When a Ga atom (bonded to 4 O; 3.77 Å from the defect) at an O vacancy (charge 0; the missing O was bonded to 1 In and 2 Ga; nearest metals Ga at 1.4 Å, Ga at 1.7 Å, In at 2.3 Å, Ga at 3.5 Å and Zn at 3.6 Å) in amorphous In-Ga-Zn-O (In:Ga:Zn = 2:3:1) is calculated with HSE06 on r2SCAN geometries (remark: such values missed their lab check; a learned potential made the glass), the ⁷¹Ga quadrupolar coupling constant C_Q is -9.0 MHz.
We ran DFT-PBEsol on polar orthorhombic (Pca21) HfO2 with Ti on 12.5% of the cation sites ((001) film, ε_xx = ε_yy = 0%, single SQS cell (Hf28Ti4O64)) (remark: not checked against measurements) and found that its a-axis length is 5.208 Å, its b is 4.977 Å and its lattice constant c is 5.015 Å.
When C on Si's site next to interstitial H in diamond cubic Si [Fd-3m] (charge +1, C3v symmetry, local vibrational mode: the 3rd highest of 4, 2-fold degenerate) is calculated with DFT-r2SCAN, the mode frequency (harmonic) is 612 cm-1, the harmonic wavenumber for a supercell of 64 lattice sites is 611 cm-1, the harmonic frequency with the defect's H replaced by D is 565 cm-1 and the harmonic wavenumber ν̃ with the defect's carbon-12 atom replaced by carbon-13 is 596 cm-1.
When Cu(111) with a quarter monolayer of S is calculated with RPBE (remark: the added element's arrangement is assumed), the workfunction is 5.42 eV.
When an O atom (bonded to H and C, and to 2 Mo of the surface) of intact adsorbed hexafluoroacetylacetone (enol) on bare Mo(110) (coverage 0.89 per nm²) is calculated with PBEsol ΔSCF on r2SCAN+rVV10 geometries (remark: not checked against measurements), the core-level O 1s binding-energy shift (relative to O bonded to H and C in gaseous Hhfac, after adding the adsorbate-free surface's work function) is -1.74 eV.
When a C atom (in C4H12HfO4; bonded to 3 H and O; C-O 1.40 Å; one of 3 alike) of reacted Hf(OMe)4 (split into C3H9HfO3 (on O) and CH3O (on Si)) on amorphous SiO2 with 4.1 F atoms/nm² (areal coverage of 0.69 per square nanometer) is calculated with HSE06 ΔSCF on r2SCAN+rVV10 geometries (remark: its lab check passed, but had no case like this; one small patch, and a learned potential made the glass; the surface is metastable, as it has a lower form; other products may be lower), the C 1s binding energy (referenced to the vacuum level of the adsorbate-free surface, calibrated to one measured line) is 291.95 eV.
We ran LAK on r2SCAN geometries on an O atom (bonded to 2 In and 1 Ga; 2.47 Å from the defect) at interstitial H (charge -1; as a hydroxyl; nearest metals Zn at 2.5 Å, Zn at 2.5 Å, In at 2.6 Å, Ga at 2.7 Å and Ga at 2.9 Å) in a-InGaZnO4 (low density, 5.53 g/cc) (remark: such values missed their lab check; a learned potential made the glass; metals trap two of the electrons, and in HSE06 such forms are almost never as stable as charge +1) and found that its ¹⁷O quadrupole coupling constant (C_Q) is 4.77 MHz.
We ran optB88-vdW//rev-vdW-DF2 on SiCl3N(C(CH3)(NCH3))(CH3) at the Si-terminated NiSi2 (111) surface (remark: the same calculation in rev-vdW-DF2 missed its lab check; a lower, chelated state may have been missed) and found that its surface binding energy of the adsorbate, E_b (negative if bound) is -0.74 eV and its ΔE_form against gas-phase CH4, NH3, SiH4, HCl and H2 is 0.56 eV.
We ran DFT-HSE06 on the (101) twin interface in monoclinic ZrO2 (remark: not checked against measurements; a lower structure may exist) and found that its work of separation of the interface is 2.61 J m-2.
When 4L-WSe2 in the AbA-BcB-AbA-BcB configuration (planes listed from the bottom, A/B/C for anions, doped via symmetric top and back gates, Fermi-Dirac smearing of 300 K, coordinates frozen, lower vacuum potential subtracted from upper, both extrapolated to halfway between the outermost atoms) is calculated with rev-vdW-DF2 (remark: the same calculation in r2SCAN+rVV10 missed its lab check), the electrostatic potential jump at a sheet hole density of 3×10¹³ cm⁻² is -35.5 mV, the electrostatic potential jump at a sheet hole density of 1×10¹³ cm⁻² is -58.3 mV, the electrostatic potential jump at a sheet hole density of 0.3×10¹³ cm⁻² is -56.5 mV, the electrostatic potential step without doping is -53.5 mV, the potential step at an electron density of 0.3×10¹³ cm⁻² is -54.1 mV and the potential step at an electron density of 1×10¹³ cm⁻² is -51.4 mV.
When fluorinated m-HfO2(-111) (18.3 F/nm²) with adsorbed SiF4 (intact molecule, surface coverage 0.76 nm^-2) is calculated with ωB97M-V//r2SCAN+rVV10 (remark: not checked against measurements; the surface is metastable, as it has a lower form), the adsorption energy, negative when adsorption is favourable is -0.46 eV.
We ran HSE06+rVV10 on r2SCAN+rVV10 geometries on one Na atom on free-standing monolayer 1H-WSe2 with a vacancy of one W and three of its Se neighbours (cut from the upper face) (remark: not checked against measurements; leaving the opening costs more) and found that its ΔE‡ for downward passage through the sheet, relative to the landing site on the upper face is 1.14 eV and its ΔE‡ for upward passage through the sheet, relative to the landing site on the lower face is 1.05 eV.
We ran r2SCAN+rVV10 on an MFM capacitor at 0 V (ferroelectric: tetragonal P4mm KNbO3 (001), both electrodes: Al (001)) (16 cation planes thick, ending in NbO2 below and KO above, fcc Al strained to fit the film, abrupt single-domain model) (remark: not checked against measurements; an electrode reconstructed; sensitive to the k-mesh; carriers spilled into the film in r2SCAN+rVV10, so barriers and fields reflect a pinned band edge, not the interface; such voltages were far off in lab checks, mostly with the wrong sign) and found that its built-in voltage V_bi (top minus bottom electron barrier, D = 0) is 0.25 V.
We ran LAK ΔSCF on r2SCAN geometries on an In atom (with a share of the trapped electrons; neighbours O at 2.14, 2.14, 2.15 and 2.16 Å; nearest metal In at 3.13 Å; 1.84 Å from the defect) at an O vacancy (charge 0; the missing O was bonded to 3 In; nearest metals In at 1.8 Å, In at 2.3 Å, In at 2.3 Å, In at 3.1 Å and In at 3.6 Å) in amorphous In-Ga-Zn-O (In:Ga:Zn = 10:1:1) (remark: not checked against measurements; a learned potential made the glass; it may ionize in a larger cell) and found that its In 3d BE shift vs. mean In BE of the defect-free film is -0.78 eV.
We ran transition-state theory on r2SCAN+rVV10 on the reaction [C5H7O2]* + Ru(EtCp)(dmpd) → dmpd* + [C5H7O2]Ru(EtCp)* (Ru(EtCp)(dmpd) = (2,4-dimethylpentadienyl)(ethylcyclopentadienyl)ruthenium) at a full inhibitor layer of acetylacetone (enol) (bound by Hacac → C5H7O2* + ½ H2; 3.4 per nm²), less one molecule per cell, on clean (100) surface of TiN (1.78 nm² supercell, gas pressure 10 Pa) (remark: not checked against measurements; a structure isn't fully relaxed; from a constrained structure, not a true saddle; its electronic state is in doubt; with estimated vibrations) and found that its log10 of the frequency factor for reaction of the adsorbed molecule in s⁻¹ at 250 °C is 13.6 and its log10 of the forward rate constant from the adsorbed state (s⁻¹) at 250 °C is -37.6.
We ran DFT-PBEsol on GaAs (gallium arsenide) [F-43m, #216] ((111) biaxial tension, equal in-plane strains, zero out-of-plane normal stress) and found that its average in-plane true stress at 12% biaxial strain is 10.9 GPa, its average in-plane true stress at 14% biaxial strain is 11.6 GPa, its average in-plane true stress at 16% biaxial strain is 12.0 GPa, its average in-plane true stress at 18% biaxial strain is 12.3 GPa, its average in-plane true stress at 20% biaxial strain is 12.3 GPa and its average in-plane true stress at 22% biaxial strain is 12.3 GPa.
When the gas-phase dissociative ionization e⁻ + CF3CHF → CF3CH⁺ (rearranged) + F + 2 e⁻ (parent molecule: 1,2,2,2-tetrafluoroethyl radical) is calculated with ωB97M-V//ωB97X-D3(BJ) (remark: not checked against measurements), the thermodynamic threshold energy at 0 K is 12.71 eV.
When adsorbed SiI on the Si-terminated (111) surface of C54-phase TiSi2 at a preadsorbed Si coverage of 17.6 atoms nm⁻² (simulation cell of 1.36 nm² in the surface plane) is calculated with rev-vdW-DF2 (remark: the surface itself rearranges; the layer rearranges into a lower form than its reference; the layer has a lower arrangement that the search missed; the search may have missed a lower arrangement of the layer), the sum of net atomic Bader charges over the adsorbate is -0.14 e, the work function change upon adsorption, ΔΦ is 0.21 eV and the upper end of the adsorbate's harmonic vibrational spectrum is 355 cm-1.
When the reaction Al(CH3)3* → Al(CH3)2* + CH3* on Al/Ni-terminated NiAl(110) precovered with 3.2 CH2CHCH2 per nm² (0.94 nm² cell) is calculated with harmonic transition-state theory on RPBE//rev-vdW-DF2 (remark: the saddle has no imaginary mode on a rigid slab; may be too fast, as any rise to the separated fragments isn't counted; the reactant is unbound in this method, so this means little), the log10(k_1/s⁻¹), forward step, T = 200 °C is 5.4, the log10(k_1/s⁻¹), forward step, T = 300 °C is 6.4 and the log10(k_1/s⁻¹), forward step, T = 400 °C is 7.1.
We ran optB88-vdW//rev-vdW-DF2 on the reaction (MeCp)* + O* → cyclo[C(CH2)CHCHCHCH]* + OH* on Ir(211) (remark: not checked against measurements) and found that its ΔE of reaction with adsorbates at infinite separation is -0.17 eV.
We ran r2SCAN+rVV10 on a vacuum-separated Hf0.5Zr0.5O2 (-111) slab containing 5 cation layers and constructed from the monoclinic structure (space group P21/c) (alternating Hf/Zr layers, coverage of 1 NH3 per 44 Å² surface cell on each side) (remark: not checked against measurements; sensitive to the arrangement of H) and found that its size of the vacuum-level shift from one face to the other is 0.01 eV and its ionization energy shift with respect to the bare film (referenced to the bulk band edge, average of both faces) is -1.53 eV.
We ran B2GP-PLYP-D3(BJ)//ωB97X-D3(BJ) on the gas-phase ion-pair formation e⁻ + Mo(EtCp)2 → Mo(EtCp)⁺ (rearranged) + EtCp⁻ + e⁻ (remark: not checked against measurements) and found that its thermodynamic threshold energy at 0 K is 9.45 eV.
When an In atom (bonded to 6 O; 3.49 Å from the defect) at an O vacancy holding two H (charge 0; as two H on metals; the missing O was bonded to 4 In; nearest metals In at 2.0 Å, In at 2.2 Å, In at 2.3 Å, In at 2.6 Å and In at 3.7 Å) in amorphous In2O3 is calculated with HSE06 on r2SCAN geometries (remark: such values missed their lab check, which had only other elements; a learned potential made the glass), the QCC C_Q for In-115 is -190 MHz.
When Pt(CH2CHCH2)2* → Pt(CH2CHCH2)* + CH2CHCH2* on Si-terminated PtSi(011) (lattice parameters b < a < c) is calculated with r2SCAN+rVV10//rev-vdW-DF2 (remark: the same calculation in rev-vdW-DF2 missed its lab check), the activation barrier relative to the adsorbed reactant is 0.57 eV and the E_TS − E(gas-phase reactant) is -3.88 eV.
When a struck N lattice atom in AlN (aluminum nitride) [P6_3mc, #186] (wurtzite, PKA bonded to 4 Al, 192-atom supercell at 0 K, recoil direction [0.45 -1 0.55 0.56], 32° from the direction to a bonded neighbor, impact parameter 1.0 Å with the Al atom 1.6 Å ahead, single trajectory at a PKA energy of 22.6 eV) is calculated with RPBE on r2SCAN geometries (remark: not checked against measurements), the total formation energy of the relaxed residual defects is 9.09 eV.
When an Ir interstitial in sapphire (alumina) (spin magnetic moments of 0 and 1 μB in charge states +1 and 0, respectively) is calculated with HISS (remark: one charge is never the lowest (negative U)), the mass-weighted atomic displacement between the relaxed +1 and 0 charge states is 4.87 amu^½ Å and the largest shift in atomic position between the relaxed +1 and 0 charge states is 0.30 Å.
When randomly placed Mo vacancies in Mo3Al [Pm-3n] (3.1 per 100 lattice sites, or 4% of the Mo sites) is calculated with DFT-PBEsol, the typical Al–Al NN distance is 4.20 Å, the typical separation of Al from its nearest Mo neighbour is 2.70 Å and the typical Mo–Mo NN distance is 2.45 Å.
We ran RPBE//rev-vdW-DF2 on SiH2(ads) → SiH(ads) + H(ads) on Si-terminated TaSi2(10-12) (remark: not checked against measurements) and found that its ΔE of reaction with adsorbates at infinite separation is -0.21 eV.
When 5-atom Pd cluster on the Ru(0001) surface (most stable configuration found, no reaction with the surface) is calculated with r2SCAN+rVV10 (remark: this method missed its lab check; this method wrongly makes the bulk metal magnetic), the per-atom energy with the bulk metal as zero is 0.02 eV.
We ran DFT-r2SCAN on the zinc-blende phase of GaN in which magnesium substitutes for 2.08% of the cations and oxygen for 2.08% of the anions (stress-free, Ga47MgN47O SQS supercell, one configuration) (remark: not checked against measurements) and found that its a-axis length is 4.502 Å.
We ran DFT-PBEsol on Mg interstitial migration in diamond (carbon) (path: the lowest for long-range travel, charge +2) (remark: the same calculation in r2SCAN missed its lab check) and found that its lowest principal component of the activation elastic dipole tensor, transition state minus the orientation average of the ground state (positive if the crystal expands) is -23.5 eV, its middle eigenvalue of ΔP = P_saddle − ⟨P_ground state⟩, with ⟨ ⟩ the average over orientations (positive for lattice expansion) is 17.3 eV and its largest principal value of the saddle-point elastic dipole tensor relative to the orientationally averaged ground-state dipole tensor (positive for lattice expansion) is 17.3 eV.
When a wurtzite AlN(0001) film sandwiched between N-terminated NbN(111) electrodes under short-circuit conditions (thickness 8 cation planes, B1-NbN strained in plane to the ferroelectric, atomically sharp interfaces, monodomain) is calculated with self-consistent HSE06 on r2SCAN+rVV10 geometries (remark: not checked against measurements; an electrode reconstructed; a hybrid is unreliable in the metal), the out-of-plane electric field E_z inside the film (negative if antiparallel to P) is -6.6 MV/cm.